[r²SCAN+rVV10] methylated amorphous SiO₂ as a model for SiOCH, with 2.8 Si–CH₃ nm⁻² and 1.4 OH nm⁻², reaction O-H* + SiH2(NEt2)2 → O-SiH2(NEt2)* + HNEt2 (SiH2(NEt2)2 = bis(diethylamino)silane), 1.45 nm² periodic slab model (remark: one patch of a glass that a learned potential made; the slab may have a lower form): length of the new Si-O bond in the product = 1.65 angstrom
[r²SCAN+rVV10] 2×1-reconstructed Si(100) with OH and H sharing each dimer and no alternation of the OH side along the row, reaction O-H* + SiMe3(NMe2) → O-SiMe3* + HNMe2 (first ligand exchange), 1.18 nm² simulation cell: Si-O bond length of the newly formed bond in the product = 1.66 angstrom
[r²SCAN+rVV10] amorphous Al2O3 with 7.2 OH per nm², reaction O-H* + SiH3(nBu) → O-SiH2(nBu)* + H2 (SiH3(nBu) = butylsilane), 1.11 nm² cell (remark: one patch of a glass that a learned potential made; the slab has a lower form): length of the new Si-O bond in the product = 1.66 angstrom